Simulation summary

## InGaZnO₄ quenched into the amorphous state at 270 K ps⁻¹, Zn atom (neighbours O at 1.93, 1.96, 2.17 and 2.38 Å; H at 1.66 Å; nearest metal In at 2.65 Å; 1.66 Å from the defect) at an O vacancy with one H 3.0 Å away (charge -1; as H on metal; the missing O was bonded to 1 In, 1 Ga and 1 Zn; the metals nearest to the vacant site are Zn at 1.6 Å, In at 2.0 Å, Ga at 2.5 Å, Zn at 3.1 Å and Zn at 3.5 Å)
HSE06 ΔSCF on r²SCAN geometries results
remark: not checked against measurements; a learned potential made the glass; it may ionize in a larger cell; metals trap two of the electrons, and in HSE06 such forms are almost never as stable as charge +1; includes a lasting rearrangement of the glass; without the cell's charged background, about 0.2 eV higher per unit of positive charge
Zn 2p binding energy relative to the average for zinc in the defect-free film: 0.20 eV

## monoclinic (P21/c) ZrO2 with N on 1.56% of the anion sites and Cl on 1.56% of the anion sites, stress-free, Zr32O62NCl cell
DFT-r2SCAN results
remark: not checked against measurements
pseudocubic short-axis length: 5.166 Å
pseudocubic lattice parameter b_pc, with a_pc ≤ b_pc ≤ c_pc: 5.256 Å
longest pseudocubic axis: 5.314 Å

## amorphous In-Zn oxide (In:Zn = 1:5), O atom (neighbours Zn at 1.90 Å (which has 3 O), Zn at 1.92 Å (3 O), Zn at 1.98 Å (4 O), Zn at 2.01 Å (4 O); 3.5 Å from the defect) at an O vacancy holding one H (charge +1; as H on metal; the missing O was bonded to 1 In and 3 Zn; nearest metals In at 2.0 Å, Zn at 2.1 Å, Zn at 2.3 Å, Zn at 3.1 Å and Zn at 3.2 Å)
LAK on r²SCAN geometries results
remark: such values missed their lab check; a learned potential made the glass
¹⁷O QCC (C_Q): -1.95 MHz
η (EFG): 0.40

## the gas-phase ligand exchange TaF5 + BBr3 → TaBrF4 + BBr2F
CCSD(T)//ωB97X-D3(BJ) results
remark: not checked against measurements; part of the path wasn't followed, so the barrier may be higher; its basis overbinds saddles with such heavy atoms, so the barrier is probably too low
enthalpy of the singlet transition state relative to the separated reactants at 298 K: -12.5 kJ mol⁻¹

## tetragonal (P42/nmc) ZrO2 with V on 6.25% of the cation sites and N on 3.12% of the anion sites, stress-free, one quasi-random Zr30V2O62N2 cell
r²SCAN+rVV10 results
effective coordination number of vanadium: 4.0
average bond distance of V to its bonded neighbors: 1.783 Å
effective coordination number of zirconium: 6.5
average bond distance of Zr to its bonded neighbors: 2.143 Å
effective coordination number of oxygen: 3.1
average bond distance of O to its bonded neighbors: 2.116 Å

## Si, S–S defect pair (S_Si–S_Si), net spin 0 μB at charge +2 and 1 μB at charge +1
DFT-HSE06 results
remark: such energies were too low in their lab check
vertical emission energy for radiative electron capture at charge state +2: 0.33 eV
vertical electron photoionization energy of the defect in charge state +1: 0.37 eV
vertical emission energy for radiative hole capture at charge state +1: 0.77 eV
vertical hole photoionization energy of the defect in charge state +2: 0.81 eV

## In-Ga-Zn oxide (amorphous, 3:2:1 metal atomic ratio), O atom (bonded to 2 In, 1 Ga and 1 Zn; 3.34 Å from the defect) at an O vacancy (charge +2; the missing O was bonded to 4 In; nearest metals In at 2.3 Å, In at 2.5 Å, In at 2.6 Å, In at 2.9 Å and In at 3.2 Å)
LAK on r²SCAN geometries results
remark: such values missed their lab check; a learned potential made the glass
¹⁷O QCC (C_Q): -2.48 MHz

## gaseous BHI, name: hydridoiodoboron
binary-encounter-Bethe (BEB) theory on G0W0 levels//ωB97X-D3(BJ) results
remark: not checked against measurements
position of the maximum in the electron ionisation cross-section: 56 eV

## MgO, migration of the Fe interstitial, path: the lowest for long-range travel, charge +2
DFT-r2SCAN results
remark: not checked against measurements
diffusion barrier: 0.27 eV

## C (Fd-3m), vacancy of C next to interstitial H, charge -2, Cs symmetry, local vibrational mode: the highest of 2, mainly a stretch of C-H
DFT-r2SCAN results
remark: may depend on the cell's size and k-points; rough, as the stretch pulls hard on its neighbours
harmonic vibrational frequency: 2782 cm⁻¹
ω_harm (defect H → D): 2052 cm⁻¹
harmonic wavenumber for ¹²C → ¹³C isotopic substitution at a site 1.10 Å from the H atom of the defect: 2774 cm⁻¹

## monoclinic HfO₂, Sr–Ti defect pair (Sr_Hf–Ti_Hf), charge -1, spin 1/2, about C1 symmetry, nucleus: Hf with 7 O at 2.02 to 2.30 Å, 2.13 Å from the atom with the most spin
r²SCAN on HSE06 geometries results
remark: this charge is never the stable one
site spin magnetisation (Voronoi-cell integration): -0.003 electrons

## P6_3mc GaN with a substitutional Ca_Ga concentration of 6.1×10²⁰ cm⁻³ (1.39% of Ga sites), periodic array of neutral dopants, at the undoped r2SCAN lattice, no spin-orbit coupling
LAK on r²SCAN geometries results
remark: not checked against measurements; its carriers are neither clearly free nor bound
magnetic moment per impurity atom: 0.77 Bohr magnetons
local magnetization on Ca: 0.02 Bohr magnetons
contribution of Ca's neighbours to the magnetic moment: 0.28 Bohr magnetons